[r2SCAN] ZrCo₇Pd₂₄ (Pm3̄m, cubic): ρ_calc = 10.93 g/cm3, energy above the convex hull of competing phases = 47 meV per atom, crystal binding energy relative to isolated atoms = 4.38 eV/atom, N(EF) = 0.78 per eV per atom
[r2SCAN+rVV10] matlockite-type CaBrF: ρ_calc = 3.89 g/cm3, energy above the convex hull of competing phases = -42 meV per atom, crystal binding energy relative to isolated atoms = 4.86 eV/atom
[r2SCAN] Nb₃Be₂B₄ (Cmmm, orthorhombic): ρ_calc = 6.39 g/cm3, energy above the convex hull of competing phases = 69 meV per atom, crystal binding energy relative to isolated atoms = 6.41 eV/atom, N(EF) = 0.17 per eV per atom
[r2SCAN] HfCu₂ (P6/mmm, hexagonal): ρ_calc = 11.44 g/cm3, energy above the convex hull of competing phases = 42 meV per atom, crystal binding energy relative to isolated atoms = 4.86 eV/atom, N(EF) = 0.41 per eV per atom
[r2SCAN] KLiMgTe₂ (P2/m, monoclinic): ρ_calc = 3.43 g/cm3, energy above the convex hull of competing phases = -33 meV per atom, crystal binding energy relative to isolated atoms = 2.97 eV/atom
[r2SCAN+rVV10] RhTe₇Se₃₂ (P1, triclinic): ρ_calc = 4.85 g/cm3, energy above the convex hull of competing phases = 131 meV per atom, crystal binding energy relative to isolated atoms = 2.65 eV/atom, N(EF) = 0.12 per eV per atom
[r2SCAN] TbPt2In (Pnma): ρ_calc = 13.61 g/cm3, energy above the convex hull of competing phases = 70 meV per atom, N(EF) = 0.44 per eV per atom
[r2SCAN] Er₂Mn₂O₇ (Fd3̄m, cubic): ρ_calc = 7.78 g/cm3, energy above the convex hull of competing phases = -86 meV per atom
[r2SCAN+rVV10] HfCuGeAs (P4/nmm, tetragonal): ρ_calc = 10.00 g/cm3, energy above the convex hull of competing phases = 3 meV per atom, crystal binding energy relative to isolated atoms = 5.07 eV/atom, N(EF) = 0.12 per eV per atom
[r2SCAN] YMn₂GeSi (I4mm, tetragonal): ρ_calc = 5.72 g/cm3, energy above the convex hull of competing phases = 4 meV per atom, crystal binding energy relative to isolated atoms = 4.43 eV/atom, N(EF) = 0.69 per eV per atom
[r2SCAN] Ba2YGaTe5 (Cmc21): ρ_calc = 5.44 g/cm3, energy above the convex hull of competing phases = 7 meV per atom, crystal binding energy relative to isolated atoms = 4.04 eV/atom
[r2SCAN] AgPtO₂ (P2/m, monoclinic): ρ_calc = 10.24 g/cm3, energy above the convex hull of competing phases = 23 meV per atom, crystal binding energy relative to isolated atoms = 4.02 eV/atom
[PBEsol] Zn₁₅PtO₁₆ (Cm, monoclinic): ρ_calc = 6.26 g/cm3, energy above the convex hull of competing phases = 101 meV per atom
[r2SCAN] FeCo₆Ge (P6̄m2, hexagonal): ρ_calc = 8.97 g/cm3, energy above the convex hull of competing phases = 158 meV per atom, crystal binding energy relative to isolated atoms = 4.56 eV/atom, N(EF) = 1.02 per eV per atom
[r2SCAN] Sc₂Co₃Ru (P6₃/mmc, hexagonal): ρ_calc = 7.10 g/cm3, energy above the convex hull of competing phases = 6 meV per atom, crystal binding energy relative to isolated atoms = 5.07 eV/atom, N(EF) = 0.81 per eV per atom
[r2SCAN] Sr₇Nb₆O₂₀N (P1̄, triclinic), without spin polarization: ρ_calc = 5.53 g/cm3, crystal binding energy relative to isolated atoms = 6.42 eV/atom, N(EF) = 0.164 per eV per atom
[r2SCAN+U] CaCrF6 (R-3): ρ_calc = 2.99 g/cm3, energy above the convex hull of competing phases = -20 meV per atom
[r2SCAN] Sm₂CuGe₂O₈ (Cm, monoclinic): ρ_calc = 6.53 g/cm3, energy above the convex hull of competing phases = -13 meV per atom
[r2SCAN] NiGaO₃ (P1̄, triclinic): ρ_calc = 6.24 g/cm3, energy above the convex hull of competing phases = 71 meV per atom, crystal binding energy relative to isolated atoms = 4.71 eV/atom
[PBE0] Ca₇PbZr₈(BO₃)₁₆ (R3̄, rhombohedral): ρ_calc = 3.89 g/cm3, energy above the convex hull of competing phases = 11 meV per atom
[r2SCAN] Ba₂CdP₂ (Cmc2₁, orthorhombic): ρ_calc = 4.84 g/cm3, energy above the convex hull of competing phases = -54 meV per atom, crystal binding energy relative to isolated atoms = 3.47 eV/atom
[r2SCAN] Fe₅₃Au (R32, rhombohedral): ρ_calc = 7.89 g/cm3, energy above the convex hull of competing phases = 142 meV per atom, crystal binding energy relative to isolated atoms = 4.50 eV/atom, N(EF) = 0.68 per eV per atom
[r2SCAN] Ti3ZnB4 (Pmmm): ρ_calc = 5.17 g/cm3, energy above the convex hull of competing phases = 14 meV per atom, crystal binding energy relative to isolated atoms = 5.91 eV/atom, N(EF) = 0.18 per eV per atom
[r2SCAN] ilmenite-type AgBiO₃: ρ_calc = 8.23 g/cm3, crystal binding energy relative to isolated atoms = 3.40 eV/atom, N(EF) = 0.153 per eV per atom [measured: density 8.18 g/cm³ (ilmenite-type, 296 K, from unit cell, neutron powder diffraction)]
[r2SCAN] AlGeTe (R-3m): ρ_calc = 4.32 g/cm3, energy above the convex hull of competing phases = -37 meV per atom, crystal binding energy relative to isolated atoms = 3.60 eV/atom
[r2SCAN] Chevrel-phase LaMo₆S₈: ρ_calc = 5.71 g/cm3, energy above the convex hull of competing phases = -62 meV per atom, crystal binding energy relative to isolated atoms = 5.21 eV/atom, N(EF) = 0.46 per eV per atom
[r2SCAN] MgZrO₃ (R3c, rhombohedral): ρ_calc = 4.73 g/cm3, energy above the convex hull of competing phases = 48 meV per atom, crystal binding energy relative to isolated atoms = 6.57 eV/atom
[HSE06] Na8Tl7Ni8(BF4)F44 (P1): ρ_calc = 4.88 g/cm3, energy above the convex hull of competing phases = 47 meV per atom
[PBEsol] Mg₃₆TcIr₁₇ (P4/mmm, tetragonal): ρ_calc = 7.91 g/cm3, energy above the convex hull of competing phases = 72 meV per atom, N(EF) = 0.32 per eV per atom
[r2SCAN] zinc-blende BP (F-43m), no spin: ρ_calc = 2.97 g/cm3, crystal binding energy relative to isolated atoms = 5.27 eV/atom [measured: BP (F-43m): cohesive energy 5.04 eV per atom (heats of formation); BP (cubic, F-43m): density 2.97 g/cm³]
[r2SCAN] CaGeN2 (I-42d): ρ_calc = 4.44 g/cm3, energy above the convex hull of competing phases = 6 meV per atom, crystal binding energy relative to isolated atoms = 4.67 eV/atom
[r2SCAN] SrRhPtSn2 (P4/nmm): ρ_calc = 9.16 g/cm3, energy above the convex hull of competing phases = -25 meV per atom, crystal binding energy relative to isolated atoms = 4.68 eV/atom, N(EF) = 0.40 per eV per atom